crystal & system & method & remark & minimum energy thermochemically required for the reaction at 0 K [eV] \\
\hline
dissociative (e,2e) reaction of gas-phase CFClI leading to neutral CClI and the F⁺ ion & - & CCSD(T)//ωB97X-D3(BJ) & not checked against measurements & 21.48 \\
the gas-phase ion-pair formation e⁻ + SiFI3 → SiI3⁺ + F⁻ + e⁻ & - & PBE0-D3(BJ)//ωB97X-D3(BJ) & not checked against measurements & 9.95 \\
dissociative electron capture by CrO yielding Cr⁻ + O in the gas phase & - & ωB97M-V//ωB97X-D3(BJ) & not checked against measurements & 3.65 \\
fragmentation of a free PbS molecule into Pb⁺ + S⁻ by inelastic electron scattering & - & PBE0-D3(BJ)//ωB97X-D3(BJ) & not checked against measurements & 8.76 \\
Cl⁺ + Nb + 2e⁻ channel in the electron ionization of gas-phase NbCl & - & CCSD(T)//ωB97X-D3(BJ) & not checked against measurements & 17.42 \\
dissociative electron attachment to gas-phase SiO2 yielding SiO⁻ + O & - & B2GP-PLYP-D3(BJ)//ωB97X-D3(BJ) & not checked against measurements & 4.31 \\
gas-phase NH2⁺ formation via e⁻ + IrCl3(NH2) → IrCl3 + NH2⁺ + 2e⁻ & - & PBE0-D3(BJ)//ωB97X-D3(BJ) & not checked against measurements & 13.69 \\
dissociative electron attachment to gas-phase Si2H5Cl yielding Si2H5⁻ + Cl & parent molecule: chlorodisilane & r2SCAN-D4//ωB97X-D3(BJ) & not checked against measurements & 2.69 \\
gas-phase DI process e⁻ + InCl(NH2)2 → 2e⁻ + InCl(NH2)⁺ + NH2 & - & PBE0-D3(BJ)//ωB97X-D3(BJ) & not checked against measurements & 10.28 \\
dissociative (e,2e) reaction of gas-phase RuO2I2 leading to neutral RuOI2 and the O⁺ ion & - & r2SCAN-D4//ωB97X-D3(BJ) & not checked against measurements; a ground state's spin is unsure & 18.23 \\
the gas-phase dissociative electron attachment e⁻ + 2-C5F8 → C2F5⁻ + CF3CC & parent molecule: octafluoro-2-pentyne & ωB97M-V//ωB97X-D3(BJ) & not checked against measurements & 3.43 \\
gas-phase dissociative electron attachment e⁻ + SiEt(OMe)2 → SiEt(OMe) + OCH3⁻ & - & r2SCAN-D4//ωB97X-D3(BJ) & not checked against measurements & 2.03 \\